DFT results

Compound  Theory  Remark  Height of the Ge atom above the sheet's outer atomic plane (charge +1) [Å]  Bader charge of the Ge atom (charge +1) [e]  Net spin moment (charge 0) [μB]  Distance from the Ge atom to its nearest neighbour, Te (charge 0) [Å]  Height of the Ge atom above the sheet's outer atomic plane (charge 0) [Å]  Bader charge of the Ge atom (charge 0) [e]
an adatom of Ge on free-standing monolayer 2H-MoTe2  HSE06 hybrid DFT  such sites, shapes and spins missed their lab check  2.09  0.41  2  2.63  2.56  0.07